Calculated properties

Task: estimate the PBEsol result for Pd3Ga2B (palladium gallium boride) (Pmm2, no. 25).
Answer: lowest optical phonon at the zone centre (negative if imaginary) 60.25 cm⁻¹

Q: What does r²SCAN+D3(BJ) give for GaTaO4 (F-43m)?
A: The lowest optical phonon at the zone centre (negative if imaginary) is -25.43 cm⁻¹, the mean electronic relative permittivity is 2.247, the long-wavelength refractive index (mean over directions) is 1.499 and the birefringence (extraordinary less ordinary index) is 0.000.

Q: What does HSE06 give for L21 ZrAu2In?
A: The density of states within about 0.2 eV of the Fermi level is 0.278 states/eV per atom.

Q: What does PET-OMAD-S (machine-learned potential) give for intermetallic Sc4CuRu3 (Im-3m, no. 229)?
A: The bulk modulus is 128 GPa.

Task: estimate the optB88-vdW result for silver bismuthate (C2/m, no. 12).
Answer: formation energy -0.78 eV/atom

Q: What does r²SCAN give for intermetallic CrMoRu (Imma, no. 74) (remark: doubtful)?
A: The energy of mixing from Cr2Ru and Mo2Ru in the Fd-3m structure is 27.29 meV/atom.

Task: estimate the LDA result for intermetallic CoPt4Ni (P4/mmm, no. 123) (remark: doubtful: it includes the strain energy of another functional's geometry).
Answer: formation energy -0.06 eV/atom

Q: What does PBEsol give for LaIr2B2N (I4/mmm)?
A: The lowest optical phonon at the zone centre (negative if imaginary) is 105.1 cm⁻¹.

Q: What does LDA give for Ba2RuInO6 (barium ruthenium indium oxide) (Fm-3m, no. 225) (biaxially strained by +1.5% in the (111) plane, cell otherwise fixed) (remark: not the ground state; doubtful: the gap is so narrow that the bands may be crossed or inverted)?
A: The calculated band gap is 0.10 eV.

Task: estimate the MS2 result for SnI2 (P3m1) (on the lattice of PbI2).
Answer: calculated band gap 1.98 eV
As measured, unstrained SnI2 (C2/m) has a band gap of 2.4 eV.

Task: estimate the SCAN+rVV10 result for tellurium dioxide (P4_2/mbc, no. 135).
Answer: calculated band gap 3.77 eV
As measured, TeO2 (α, P41212) has an optical gap of 3.75 eV.

Q: What does r²SCAN+D4 give for InGaZnO4 (R3m) (-1% uniaxial strain along [0001])?
A: The volume is 11.5 Å³/atom.